{"formula": "GaIn4N6Sc", "sg": "P3", "case": "germanium dopant on an indium site (GeIn) (site 1 of 2), 1 in 12", "xc": "hybrid DFT (HSE06)", "theoretical maximum bandgap in the neighbourhood of the Fermi energy [eV]": 1.735, "theoretical HOMO-LUMO energy gap ΔEHL [eV]": 0.000}
{"formula": "ordered CdS0.25Se0.75", "sg": "Pm", "case": "neutral selenium-site vacancy (VSe) (site 6 of 6), 32-atom cell", "xc": "HSE12", "theoretical maximum bandgap in the neighbourhood of the Fermi energy [eV]": 1.989, "theoretical HOMO-LUMO energy gap ΔEHL [eV]": 1.989}
{"formula": "antifluorite GeMg2", "sg": "Fm-3m", "measured": "band gap = 0.53 eV (300 K, indirect)", "xc": "DD-r2SCANH", "theoretical maximum bandgap in the neighbourhood of the Fermi energy [eV]": 0.680, "theoretical HOMO-LUMO energy gap ΔEHL [eV]": 0.680}
{"formula": "Cd2K2O4Sr", "sg": "C2/m", "case": "neutral oxygen interstitial (O_i), 27-atom cell", "xc": "DFT (LDA)", "theoretical maximum bandgap in the neighbourhood of the Fermi energy [eV]": 0.921, "theoretical HOMO-LUMO energy gap ΔEHL [eV]": 0.921}
{"formula": "FeSO4F", "sg": "C2/c", "case": "Br substituting for O (site 1 of 2), 1 in 16", "xc": "hybrid DFT (HSE06)", "remark": "not the ground state", "theoretical maximum bandgap in the neighbourhood of the Fermi energy [eV]": 2.596, "theoretical HOMO-LUMO energy gap ΔEHL [eV]": 0.243, "total spin moment per cell [μB]": 19, "maximum spin magnetic moment on a single atom [μB]": 4.210}
{"formula": "MoNNa5O4", "sg": "Cmcm", "case": "arsenic dopant on a nitrogen site (AsN), 1 in 4", "xc": "DFT-PBEsol", "theoretical maximum bandgap in the neighbourhood of the Fermi energy [eV]": 1.865, "theoretical HOMO-LUMO energy gap ΔEHL [eV]": 1.865}
{"formula": "Na2O2Zn", "sg": "P21/c", "xc": "DD-RSH-CAM", "theoretical maximum bandgap in the neighbourhood of the Fermi energy [eV]": 5.008, "theoretical HOMO-LUMO energy gap ΔEHL [eV]": 5.008}
{"formula": "MgPb2S2Se", "sg": "I4/mmm", "case": "neutral lead interstitial (Pb_i), 30-atom cell", "xc": "optB86b-vdW", "theoretical maximum bandgap in the neighbourhood of the Fermi energy [eV]": 0.467, "theoretical HOMO-LUMO energy gap ΔEHL [eV]": 0.361}